formula & system & method & remark & soft phonon frequency for polarization along a [1/cm] & ω_soft (E ∥ b) [1/cm] & frequency of the soft mode polarized along c [1/cm] & soft-mode fraction of the ionic dielectric constant along a & soft-mode fraction of the ionic dielectric constant along b & fraction of the c-axis ionic permittivity due to the soft mode \\
\hline
hafnium-alloyed rutile TiO₂ containing 1 Hf in place of Ti per 8 formula units & film orientation: (001), biaxial strain: +2%, SG: C2, axes: ideal rutile cell, a ≤ b & DFT-LDA & the same calculation in r2SCAN+rVV10 missed its lab check; functionals disagree on how polar it is; the cell is polar, so this may be a frozen ferroelectric's response; r2SCAN+rVV10 missed a lab check of how strain shifts anatase's soft mode; undoped rutile TiO2 comes out much too soft & 29 & 29 & 92 & 0.48 & 0.48 & 0.39 \\